DFT results

crystal & space group & system & method & remark & result \\
\hline
TaAsP & C2/m & (100) surface, 15.9 Å film & PBEsol & - & work function 4.82 eV \\
gamma-iron disilicide & - & (111) slab, 9.3 Å film & MACE-MPA-0 (machine-learned potential) & - & surface energy 1.17 J/m2 \\
HfSSe & P2/m, monoclinic & substitutional I impurity at the Se site (I_{Se}), 1 in 8 & PBE & - & calculated widest gap near the Fermi level 0.536 eV; calculated gap between filled and empty levels 0.000 eV \\
Sn3ZnO4 & Pmm2 & - & SevenNet-l3i5+D3(BJ) (machine-learned potential) & - & volume 17.4 Å³/atom \\
Cu2InAl3 & Fmm2 & (110) surface, 6.5 Å film & PBE & doubtful: it includes the strain energy of another functional's geometry & surface energy 0.96 J/m2 \\
tetragonal strontium hafnium oxide & I4/mcm, tetragonal & - & LDA & - & hole mass (harmonic mean over directions) 2.219 m_e \\
Mo2Te8TiW & Pmm2, orthorhombic & neutral antisite Ti on the Mo sublattice (Ti_{Mo}) (site 1 of 2), 24-atom cell & r²SCAN+rVV10 & - & density of states within about 0.4 eV of the Fermi level 0.575 states/eV per atom \\
As2Sc2Se2Zr & Pmmm, orthorhombic & neutral Se monovacancy (V_{Se}) (next to 2 Sc and 2 Zr), 28-atom cell, from the pure elements & MACE-MPA-0 (machine-learned potential) & - & formation energy 2.49 eV \\
CsO6Os2 & I4_1/amd, tetragonal & substitutional H impurity at the O site (H_{O}), 1 in 24 & r²SCAN & - & density of states within about 0.4 eV of the Fermi level 0.535 states/eV per atom \\
ordered AgAl0.5Ga0.5Te2 & I-4, tetragonal & neutral Ag monovacancy (V_{Ag}) (site 2 of 2), 32-atom cell, from the pure elements & LDA & doubtful: it includes the strain energy of another functional's geometry & formation energy 0.82 eV \\
CdNi3Si2Ti3 & Amm2, orthorhombic & - & PBEsol & - & density of states within about 0.4 eV of the Fermi level 0.667 states/eV per atom \\
ordered AlP0.5Sb0.5 & R3m, rhombohedral & (11-20) slab, 8.2 Å film & PBEsol & - & electron affinity 4.33 eV \\